Simulation summary

A free-standing 0.75 nm thick (101) film of CuAl2 in I4/mcm (12 atomic layers, both faces Al-terminated and cut 0.34 Å above the next Cu layer, with 4.3 N atoms/nm² adsorbed in an ordered layer on the top face) was studied in DFT (r2SCAN) (remark: not checked against measurements; partly reconstructed from the ideal cut), where its adsorption energy per N atom (against ½ N2, negative if bound, without zero-point energy) equals -0.84 eV.